Calculated properties

Within PBEsol, orthorhombic ZrSi [Pnma] (on the lattice of IrSi) is found to have an electronic DOS in a window of about ±0.4 eV centered on the Fermi energy of 0.757 states/eV per atom.
Within r2SCAN+SOC, rhombohedral La2Mg17 [R-3m] is found to have an electronic DOS in a window of about ±0.4 eV centered on the Fermi energy of 0.435 states/eV per atom.
monoclinic ordered Sn0.4375Ge0.1875Si0.375 [Pm] (-1.5% biaxial strain in the (010) plane) was studied in PBEsol, where its electronic DOS in a window of about ±0.4 eV centered on the Fermi energy equals 0.159 states/eV per atom, its E(ε) − E(0) equals 4.094 meV per atom and its mean in-plane stress σ_∥ (positive = tensile) equals -1.627 GPa.
Within r2SCAN, monoclinic Ta2MoReS8 [Cm] (remark: doubtful) is found to have an electronic DOS in a window of about ±0.4 eV centered on the Fermi energy of 0.236 states/eV per atom.
Within WC, orthorhombic NiCdO4 [Imma] (at 9 GPa) is found to have an electronic DOS in a window of about ±0.4 eV centered on the Fermi energy of 0.255 states/eV per atom.
trigonal Sn2TiMo2S10 [P-3m1] was studied in rVV10, where its electronic DOS in a window of about ±0.4 eV centered on the Fermi energy equals 0.374 states/eV per atom.
Within TPSS, ZrTi6PtSi8 [Pm] is found to have an electronic DOS in a window of about ±0.4 eV centered on the Fermi energy of 0.514 states/eV per atom.
monoclinic WTi3S3Se5 [Pm] (+2.25% biaxial strain in the (001) plane, other dimensions held) was studied in PBE+D3(BJ), where its electronic DOS in a window of about ±0.4 eV centered on the Fermi energy equals 0.552 states/eV per atom, its E(ε) − E(0) equals 10.53 meV per atom and its mean in-plane stress σ_∥ (positive = tensile) equals 4.022 GPa.
Within rev-vdW-DF2, hexagonal HfCo6Ge6 [P6/mmm] is found to have an electronic DOS in a window of about ±0.4 eV centered on the Fermi energy of 0.686 states/eV per atom.
tetragonal Nb3ZrO8 [I-42m] (+1.5% biaxial strain in the (110) plane, other dimensions held) was studied in PBE (remark: doubtful), where its electronic DOS in a window of about ±0.4 eV centered on the Fermi energy equals 0.721 states/eV per atom.
monoclinic SnGeSi5C5 [Cm] was studied in PBEsol, where its electronic DOS in a window of about ±0.4 eV centered on the Fermi energy equals 0.153 states/eV per atom.
Within PBEsol, orthorhombic TaNbMoP3 [Amm2] is found to have an electronic DOS in a window of about ±0.4 eV centered on the Fermi energy of 0.349 states/eV per atom.